a-InZnO (In:Zn = 5:1), O atom (bonded to 3 In and 1 Zn; 3.83 Å from the defect) at an O vacancy holding two H (charge +2; as one H on metal and a hydroxyl; the missing O was bonded to 4 In and 1 Zn; nearest metals Zn at 2.0 Å, In at 2.3 Å, In at 2.6 Å, In at 2.7 Å and In at 2.8 Å) / r2SCAN (remark: such values missed their lab check; a learned potential made the glass) / NQCC C_Q for ¹⁷O 1.54 MHz / asymmetry η_Q of the quadrupole coupling tensor 0.79
the aqueous cleavage of the Ge-O bond of GeCl3-OGeH3 (a cluster model of GeO2) by HCl, 3 further explicit waters, etchant at 1 mol/L, its parts already together, associative path / B3LYP-D4/C-PCM (remark: this method missed its lab check) / Gibbs free energy rise ΔG (25 °C, between the two barrier-defining points of ωB97M-V) 55.0 kJ/mol
a-Si3N4 with 4.3 NH2/nm² and 4.3 NH/nm², reaction N-H* + HfCp(NMe2)3 → N-Hf(C5H5)(NMe2)2* + HNMe2 (HfCp(NMe2)3 = (cyclopentadienyl)tris(dimethylamido)hafnium) at a full inhibitor layer of CF3COOH (bound by CF3COOH + NH2* → C2O2F3* + NH3; 3.4 per nm²), 1.16 nm² cell / rev-vdW-DF2//r²SCAN+rVV10 (remark: not checked against measurements; its edge-sharing tetrahedra may be unusually reactive; one patch of a glass that a learned potential made; the slab has a lower form) / ΔE, separated reactants → separated products 0.96 eV
gas-phase dissociative electron attachment e⁻ + Ni(CO)2(NCMe) → Ni(CO)(NCMe)⁻ + CO, NCMe: acetonitrile / ωB97M-V//ωB97X-D3(BJ) (remark: not checked against measurements; the double hybrid and the other functionals disagree) / thermodynamic threshold energy at 0 K 0.88 eV
molybdenum (space group Im-3m), unsupported 0.22-nm-thick nanosheet with (110) faces, made, 1 atomic layer, 300 K, current along [001] / RPBE on rescaled r²SCAN geometries (remark: not checked against measurements; the relaxation wasn't fully converged; functionals differ widely on its moments) / G_ball/W (ΔE_F = -0.2 eV) 10.1 G₀/nm / G_ball/W (ΔE_F = -0.1 eV) 10.7 G₀/nm / G_ball/W (ΔE_F = +0.1 eV) 11.0 G₀/nm / G_ball/W (ΔE_F = +0.2 eV) 10.9 G₀/nm
an isolated pair of neutral Na and Kr atoms, lowest electronic state found, relative to the separate atoms / scalar-relativistic PBE0 (remark: not checked against measurements) / pair potential V(r) at r = 0.2 Å 7612.1 eV / pair potential V(r) at r = 0.25 Å 4792.4 eV / pair potential V(r) at r = 0.3 Å 3143.0 eV / pair potential V(r) at r = 0.35 Å 2138.5 eV / pair potential V(r) at r = 0.4 Å 1509.6 eV / pair potential V(r) at r = 0.45 Å 1103.5 eV
a-InZnO (In:Zn = 1:2), O atom (neighbours Zn at 1.90 Å (which has 4 O), Zn at 2.01 Å (5 O), In at 2.10 Å (5 O)), defect-free, quenched sample 1 / LAK ΔSCF on r²SCAN geometries (remark: not checked against measurements; a learned potential made the glass) / O 1s BE shift vs. mean O BE of the defect-free film -0.42 eV
bare monoclinic HfO2(-111), ligand transfer O* + COF2 → O-COF* + F*, which hands F to a top Hf atom (originally bonded to 6 O), 1.31 nm² cell / rev-vdW-DF2//r²SCAN+rVV10 (remark: not checked against measurements) / initial-state adsorption energy E_ads (negative values indicate binding) -0.64 eV / reaction energy from the separated reactants to the product -2.72 eV
polar orthorhombic ZrO2 with Ce substituting for 6.25% of the cations, (001) film at +1% biaxial strain, one quasi-random Zr30Ce2O64 cell, single domain, axis 1 the long one and 3 along the polarization as counted from fluorite / PBEsol (remark: not checked against measurements) / C11 306 GPa / C22 359 GPa / C33 342 GPa / C23 118 GPa / C13 97 GPa / C12 115 GPa
Ru(0001) surface with a 1/4 ML p(2×2) oxygen adlayer in hcp hollow sites, C atom (bonded to 2 H and 2 C; one of 2 alike) of intact adsorbed BuOH, coverage 0.99 per nm² / PBEsol ΔSCF on r²SCAN+rVV10 geometries (remark: its lab check passed, but had no case like this; the hole is probably overscreened in this small cell) / C 1s core-level binding energy (CLBE, Fermi-level reference, aligned to one measured peak) 284.56 eV
oxidative attack of H2O2 on the Si–Si bond of SiH2(OH)–SiH3 (a cluster representing silicon) in water, 3 further explicit waters, etchant at 1 mol/L, multistep oxidation / DLPNO-CCSD(T)/CBS//B3LYP-D4 plus ωB97M-V/SMD solvation (remark: this method missed its lab check; the change with temperature is unreliable) / base-10 logarithm of the per-bond Eyring rate in s⁻¹ at 80 °C and an etchant concentration of 1 mol L⁻¹ -2.2
gaseous disilazane / ωB97M-V without VV10//ωB97X-D3(BJ) / electric dipole moment 0.91 D / static isotropic electronic polarizability α_iso 9.29 Å³
cyclo[C(CH2CH3)(SiH)CHCHCHCH]* + * → cyclo[C(CH2CH3)(Si)CHCHCHCH]* + H* on NiSi(111) (Ni/Si-terminated) / harmonic transition-state theory on optB88-vdW//rev-vdW-DF2 (remark: the same calculation in rev-vdW-DF2 missed its lab check on barriers; the surface itself rearranges) / log10(k_1/s⁻¹), forward step, T = 200 °C 7.3 / log10(k_1/s⁻¹), forward step, T = 300 °C 8.3 / log10(k_1/s⁻¹), forward step, T = 400 °C 9.1
breakdown of CH3N(C)CH already adsorbed on tungsten (110) into CH3NC* and CH* / r²SCAN+rVV10//rev-vdW-DF2 (remark: not checked against measurements) / reaction energy with each species adsorbed separately -1.72 eV
gaseous TaCl3(NEtMe)⁻, singlet, anion of: trichloro(ethylmethylamido)tantalum / B2GP-PLYP-D3(BJ)//ωB97X-D3(BJ) (remark: a ground state's spin is unsure) / singlet–triplet electronic energy gap (E_T − E_S) 0.08 eV
ZrCp(NMe2)3 adsorbed on Si(110), with one H on each top Si atom, coverage 0.80 per nm², intact / RPBE-D3//r²SCAN+rVV10 (remark: not checked against measurements) / E_ad (negative values indicate attraction to the surface) -0.59 eV
InGaZnO4 (R3m) with Ta on 25% of the In sites (3.1×10²¹ cm⁻³), crystal with Ga and Zn in separate layers, periodic array of neutral dopants, at the undoped r2SCAN lattice, no spin-orbit coupling / HSE06 on r²SCAN geometries (remark: not checked against measurements; the Fermi level is uncertain) / E_F − E_C 2.024 eV
amorphous InGaZnO4, O atom (bonded to 2 Ga and 1 Zn; 2.51 Å from the defect) at an O vacancy holding two H (charge 0; as two H on metals; the missing O was bonded to 3 In and 1 Ga; nearest metals Ga at 1.7 Å, In at 2.1 Å, In at 2.3 Å, In at 2.6 Å and Zn at 3.4 Å) / r2SCAN (remark: such values missed their lab check; a learned potential made the glass) / NQCC C_Q for ¹⁷O 5.36 MHz / asymmetry η_Q of the quadrupole coupling tensor 0.55
Mn substituting for Ni at the Σ3 (112)[1-10] symmetric tilt grain boundary in NiAl with the CsCl structure, one solute atom per 0.80 nm² / RPBE (remark: not checked against measurements) / E_seg at the most stable segregation site, relative to a substitutional site in bulk NiAl (negative if bound) -0.25 eV
hafnium silicate (space group I41/amd), hafnium vacancy defect (VHf), net spin 1 μB at charge -3 and 0 μB at charge -4 / r2SCAN (remark: one charge is never the lowest (negative U); less sure for a partly filled level) / ΔQ (-3/-4) 1.49 amu^½ Å / largest atom displacement on changing charge state, -3/-4 0.05 Å
anatase-phase TiO2 in which tellurium replaces 1 of the titanium atoms in 8 formula units, stress-free, space group P-42m, the ideal anatase cell's axes a ≤ b / LDA (remark: not checked against measurements; functionals disagree on whether it's polar; includes local shifts around the defects) / ionic polarization calculated from formal charges 0.0 μC/cm2
ullmannite nickel antimony sulfide, r2SCAN structure / HSE06 + Boltzmann transport with a constant relaxation time (remark: the same calculation in r2SCAN missed its lab check on Hall coefficients for a constant mean free path; the mean Hall coefficient's sign depends on the scattering that is assumed; may not be converged) / 295 K ordinary Hall coeff. (low field, − for electrons, + for holes) -9.74 ×10⁻¹⁰ m³/C
In atom dissolved interstitially in amorphous Ti42C17N41, relaxed from the largest voids, mean over sites / r2SCAN (remark: not checked against measurements; a learned potential made the glass) / formation energy in the In-rich limit (bulk In reference) 1.32 eV
the gas-phase ligand exchange WOCl4 + SiH2Cl2 → WH(O)Cl3 + SiHCl3 / PW6B95-D3(BJ)//ωB97X-D3(BJ) (remark: not checked against measurements) / heat of reaction ΔH at 298 K -13.3 kJ/mol